DFT results

[ωB97X-D3(BJ)] reactant complex for gas-phase oxidative addition of SiH₂Cl₂ to Mo(CH₂CHCHCH₂)₂ to give MoH(CH₂CHCHCH₂)₂(SiHCl₂), multiplicity = 3: entropy minus the summed entropies of the isolated reactants, all at 1 bar and 298 K = -160.3 J/(mol K), additional inter-reactant Mo–Cl bond distance = 2.63 Å, bond order (Mayer) of the additional Mo···Cl bonding interaction between the reactants = 0.31, Hirshfeld partial charge summed over the first reactant's atoms = -0.14 e, fragment spin population of reactant 1 = 1.94
[ωB97X-D3(BJ)] WBr₅···N₂H₄ precursor complex on the gas-phase protolysis pathway to W(NH₂NH)Br₄ + HBr, spin-1/2 state: entropy minus the summed entropies of the isolated reactants, all at 1 bar and 298 K = -169.7 J/(mol K), Hirshfeld partial charge summed over the first reactant's atoms = -0.22 e, fragment spin population of reactant 1 = 1.00